We ran r²SCAN on Ag3 Sn1 in Pmm2 and found that its ρ_calc is 9.64 g/cm3, its decomposition energy (negative if stable) is 67 meV atom⁻¹, its cohesive energy is 2.90 eV atom⁻¹ and its electronic density of states at the Fermi level N(E_F) is 0.30 per eV per atom. In the lab, Ag3 Sn1 (Cu3Ti type (oP8), Pmmn) shows a density of 9.93 g/cm³.
We ran r2SCAN+rVV10 on Rb3TaS4 in Pnma and found that its ρ_calc is 3.73 g/cm3, its decomposition energy (negative if stable) is -209 meV atom⁻¹ and its cohesive energy is 4.39 eV atom⁻¹.
We ran r²SCAN on Cd1 Hg1 O12 V4 in P-1 and found that its ρ_calc is 5.43 g/cm3, its decomposition energy (negative if stable) is 3 meV atom⁻¹ and its cohesive energy is 5.19 eV atom⁻¹.
We ran r2SCAN+rVV10 on As2 Ga2 Sr1 in R-3m and found that its ρ_calc is 5.19 g/cm3, its decomposition energy (negative if stable) is 12 meV atom⁻¹ and its cohesive energy is 3.60 eV atom⁻¹. In the lab, As2 Ga2 Sr1 (monoclinic, P2/m) shows a density of 5.175 g/cm³ (200 K, X-ray density).
We ran GGA-PBEsol on C1 O6 Se1 Sr2 in P21/m and found that its ρ_calc is 4.28 g/cm3.
We ran r²SCAN on Ac1 Al2 La1 O6 in Pmma and found that its ρ_calc is 7.65 g/cm3, its decomposition energy (negative if stable) is 4 meV atom⁻¹ and its cohesive energy is 6.77 eV atom⁻¹.
We ran r2SCAN+rVV10 on Mg4 Sb2 Sr1 Te2 in R-3m and found that its ρ_calc is 4.45 g/cm3, its decomposition energy (negative if stable) is 55 meV atom⁻¹ and its cohesive energy is 3.11 eV atom⁻¹.
We ran r2SCAN+rVV10 on O3 P1 Tl1 in P-421c and found that its ρ_calc is 6.06 g/cm3, its decomposition energy (negative if stable) is -98 meV atom⁻¹ and its cohesive energy is 4.90 eV atom⁻¹.
When C1 O6 Pb2 Se1 in R3m is calculated with r2SCAN+rVV10, the ρ_calc is 6.99 g/cm3, the decomposition energy (negative if stable) is 58 meV atom⁻¹ and the cohesive energy is 4.66 eV atom⁻¹.
When akimotoite (MgSiO3) in R-3 is calculated with r²SCAN, the ρ_calc is 3.81 g/cm3, the decomposition energy (negative if stable) is 109 meV atom⁻¹ and the cohesive energy is 5.94 eV atom⁻¹. Measurements on it find a density of 3.81 g/cm³ (ilmenite, from X-ray cell).
When ordered Hf0.5Ti0.5N in I41/amd is calculated with r²SCAN, the ρ_calc is 9.91 g/cm3, the cohesive energy is 7.05 eV atom⁻¹ and the electronic density of states at the Fermi level N(E_F) is 0.381 per eV per atom.
We ran GGA-PBE on Ir1 Li2 Mg1 Si1 in R3m and found that its ρ_calc is 5.97 g/cm3, its cohesive energy is 3.78 eV atom⁻¹ and its electronic density of states at the Fermi level N(E_F) is 0.17 per eV per atom.
We ran r²SCAN on pseudowollastonite-type BaGeO3 and found that its ρ_calc is 4.68 g/cm3, its decomposition energy (negative if stable) is -32 meV atom⁻¹ and its cohesive energy is 5.39 eV atom⁻¹. When BaGeO3 (hexagonal) is measured, the density is 4.73 g/cm³.
We ran r²SCAN on Ge1 Hf2 P1 in P63/mmc and found that its ρ_calc is 10.04 g/cm3, its decomposition energy (negative if stable) is 21 meV atom⁻¹, its cohesive energy is 6.04 eV atom⁻¹ and its electronic density of states at the Fermi level N(E_F) is 0.56 per eV per atom.
We ran r2SCAN+rVV10 on Cd1 Mg1 P2 Sr1 in P3m1 and found that its ρ_calc is 4.08 g/cm3, its decomposition energy (negative if stable) is -7 meV atom⁻¹ and its cohesive energy is 3.40 eV atom⁻¹.
We ran GGA-PBEsol on Ba1 H8 Mg2 Rh1 in Pmmm and found that its ρ_calc is 3.72 g/cm3 and its electronic density of states at the Fermi level N(E_F) is 0.14 per eV per atom.
We ran GGA-PBEsol on H6 Ru1 Y2 in Fm-3m and found that its ρ_calc is 5.45 g/cm3 and its electronic density of states at the Fermi level N(E_F) is 0.34 per eV per atom.
When Os1 P3 in P21/c is calculated with r²SCAN, the ρ_calc is 7.66 g/cm3, the decomposition energy (negative if stable) is 53 meV atom⁻¹ and the cohesive energy is 5.05 eV atom⁻¹.
We ran r²SCAN on O21 P6 Si1 Th2 in P63/m and found that its ρ_calc is 3.68 g/cm3, its decomposition energy (negative if stable) is 21 meV atom⁻¹ and its cohesive energy is 6.03 eV atom⁻¹.
When Pd1 Te1 in R-3m is calculated with r2SCAN+rVV10, the ρ_calc is 8.21 g/cm3, the decomposition energy (negative if stable) is 110 meV atom⁻¹, the cohesive energy is 3.74 eV atom⁻¹ and the electronic density of states at the Fermi level N(E_F) is 0.56 per eV per atom. When Pd1 Te1 (P63/mmc) is measured, the cohesive energy is 626 kJ/mol (heats of formation). When Pd1 Te1 (kotulskite, nickeline type, P63/mmc) is measured, the density is 9.18 g/cm³.
When Be2 O4 Ti1 in Fdd2 is calculated with r²SCAN, the ρ_calc is 3.68 g/cm3 and the cohesive energy is 6.40 eV atom⁻¹.
We ran r²SCAN on half-Heusler LiMgAs and found that its ρ_calc is 3.01 g/cm3, its decomposition energy (negative if stable) is -88 meV atom⁻¹ and its cohesive energy is 2.95 eV atom⁻¹.
When B2 Se4 Zn1 in I-4 is calculated with r²SCAN, the ρ_calc is 5.11 g/cm3, the decomposition energy (negative if stable) is 55 meV atom⁻¹ and the cohesive energy is 3.76 eV atom⁻¹.
We ran r²SCAN on F4 Po1 Sr1 in I4/mcm and found that its ρ_calc is 6.01 g/cm3, its decomposition energy (negative if stable) is 144 meV atom⁻¹ and its cohesive energy is 4.21 eV atom⁻¹.